Calculated properties

Formula	Case	Method	Remark	Result
clean Cu(100)	Cl atom (bonded to 4 Cu of the surface) of reacted SiH2Cl2 (split into ClH2Si (on Cu) and Cl (on Cu)), coverage 0.99 per nm²	RPBE ΔSCF on r²SCAN+rVV10 geometries	its lab check passed, but had no case like this; other products may be lower	Cl 2p3/2 binding energy (referenced to the Fermi level, calibrated to one measured line) 198.75 eV
bare bixbyite In2O3(111)	Cl atom (bonded to 2 In of the surface) of reacted HfCl4 (split into Cl3Hf (on In and O) and Cl (on In)), coverage 0.56 per nm²	PBEsol ΔSCF on r²SCAN+rVV10 geometries	its lab check passed, but had no case like this; other products may be lower	BE(Cl 2p3/2) relative to E_vac of the surface prior to adsorption (single-line experimental calibration) 203.37 eV
pristine p(2×2)-reconstructed Si(100) with buckled dimers	Cl atom (in Cl3Si; bonded to Si; one of 3 alike) of the adsorbed product of the step SiCl3* → SiCl2* + Cl* (earlier: Si2Cl6 dissociates at its bond to SiCl3; SiCl3 = trichlorosilyl), coverage 0.85 per nm²	HSE06 ΔSCF on r²SCAN+rVV10 geometries	its lab check passed, but had no case like this; the product may have lower forms	BE(Cl 2p3/2) relative to E_vac of the surface prior to adsorption (single-line experimental calibration) 204.66 eV
clean Rh(111)	Cl atom (bonded to Mo, and to Rh of the surface; one of 2 alike) of intact adsorbed MoOCl4, coverage 1.01 per nm²	PBEsol ΔSCF on r²SCAN+rVV10 geometries	its lab check passed, but had no case like this; at best metastable, as a reacted form is lower	Cl 2p3/2 binding energy (referenced to the Fermi level, calibrated to one measured line) 198.39 eV
amorphous HfO₂ bearing 6.7 OH groups per square nanometer	Cl atom (in Cl4Ta; bonded to Ta; accepting an H bond from O) of the adsorbed product of the step O-H* + TaCl5 → O-TaCl4* + HCl, coverage 0.84 per nm²	r²SCAN ΔSCF on r²SCAN+rVV10 geometries	its lab check passed, but had no case like this; one small patch, and a learned potential made the glass; the product may have lower forms	BE(Cl 2p3/2) relative to E_vac of the surface prior to adsorption (single-line experimental calibration) 202.72 eV
chlorine-passivated Si₀.₅Ge₀.₅(100)-2×1 surface (one Cl on each dimer atom)	surface Cl atom (bonded to Si of the adsorbate; 3.6 Å above the adsorbate-free surface's top heavy atom) beside reacted Si2H6 (split into ClH3Si (with Cl from the slab, with no bond to the surface) and SiH3 (on Ge)), coverage 0.82 per nm²	r²SCAN ΔSCF on r²SCAN+rVV10 geometries	its lab check passed, but had no case like this; one random arrangement of the alloy; other products may be lower	BE(Cl 2p3/2) relative to E_vac of the surface prior to adsorption (single-line experimental calibration) 205.23 eV
AlN(10-10), with one NH2 on each top Al and one H on each top N	Cl atom (bonded to Al; accepting 2 H bonds from N) of intact adsorbed AlMe2Cl, coverage 1.08 per nm²	HSE06 ΔSCF on r²SCAN+rVV10 geometries	its lab check passed, but had no case like this	BE(Cl 2p3/2) relative to E_vac of the surface prior to adsorption (single-line experimental calibration) 202.93 eV
clean TiN(100)	Cl atom (in CH3AlCl; bonded to Al, and to Ti of the surface) of the adsorbed product of the step AlMe2Cl → AlMeCl* + Me*, coverage 0.86 per nm²	RPBE ΔSCF on r²SCAN+rVV10 geometries	its lab check passed, but had no case like this; the program warned about the relaxation's electronic state; the product may have lower forms	Cl 2p3/2 binding energy (referenced to the Fermi level, calibrated to one measured line) 199.56 eV
clean W(110)	Cl atom (bonded to Si) of intact adsorbed SiH2Cl2, coverage 0.88 per nm²	r²SCAN ΔSCF on r²SCAN+rVV10 geometries	its lab check passed, but had no case like this; at best metastable, as a reacted form is lower	Cl 2p3/2 binding energy (referenced to the Fermi level, calibrated to one measured line) 199.10 eV
clean wurtzite ZnO(101̄0)	Cl atom (in BCl2; bonded to B) of reacted BCl3 (split into BCl2 (on O and Zn) and Cl (on Zn)), coverage 0.75 per nm²	PBEsol ΔSCF on r²SCAN+rVV10 geometries	its lab check passed, but had no case like this; other products may be lower	BE(Cl 2p3/2) relative to E_vac of the surface prior to adsorption (single-line experimental calibration) 205.55 eV
pristine rutile TiO₂(110)	Cl atom (in ClMoO2; bonded to Mo) of reacted MoO2Cl2 (split into ClMoO2 (on O and Ti) and Cl (on Ti)), coverage 0.87 per nm²	HSE06 ΔSCF on r²SCAN+rVV10 geometries	its lab check passed, but had no case like this; other products may be lower	BE(Cl 2p3/2) relative to E_vac of the surface prior to adsorption (single-line experimental calibration) 205.58 eV
bare α-Al2O3(0001)	Cl atom (bonded to Al of the surface) of reacted WCl6 (split into Cl5OW (with O from the slab, on Al) and Cl (on Al)), coverage 0.73 per nm²	HSE06 ΔSCF on r²SCAN+rVV10 geometries	its lab check passed, but had no case like this; other products may be lower	BE(Cl 2p3/2) relative to E_vac of the surface prior to adsorption (single-line experimental calibration) 203.87 eV
bare C54-phase TiSi₂(001)	Cl atom (bonded to Si) of intact adsorbed SiH3Cl, coverage 0.64 per nm²	PBEsol ΔSCF on r²SCAN+rVV10 geometries	its lab check passed, but had no case like this; the thin slab distorts; the surface is metastable, as it has a lower form; at best metastable, as a reacted form is lower	Cl 2p3/2 binding energy (referenced to the Fermi level, calibrated to one measured line) 198.75 eV
pristine p(2×2)-reconstructed Ge(100) with buckled dimers	Cl atom (in Cl3Si; bonded to Si; one of 6 alike) of the adsorbed product of the step Si2Cl6 → SiCl3* + SiCl3* (SiCl3 = trichlorosilyl), coverage 0.78 per nm²	HSE06 ΔSCF on r²SCAN+rVV10 geometries	its lab check passed, but had no case like this; the product may have lower forms	BE(Cl 2p3/2) relative to E_vac of the surface prior to adsorption (single-line experimental calibration) 204.27 eV
clean Pt(111)	Cl atom (bonded to 3 Pt of the surface) of the adsorbed product of the step BCl3 → BCl2* + Cl*, coverage 0.94 per nm²	r²SCAN ΔSCF on r²SCAN+rVV10 geometries	its lab check passed, but had no case like this; the program warned about the relaxation's electronic state; the product may have lower forms	Cl 2p3/2 binding energy (referenced to the Fermi level, calibrated to one measured line) 198.44 eV
siloxane-terminated α-quartz SiO₂(0001) surface	Cl atom (bonded to Si of the surface) of the adsorbed product of the step HfCl4 → HfCl3* + Cl*, coverage 0.70 per nm²	PBEsol ΔSCF on r²SCAN+rVV10 geometries	its lab check passed, but had no case like this; the product may have lower forms	BE(Cl 2p3/2) relative to E_vac of the surface prior to adsorption (single-line experimental calibration) 205.60 eV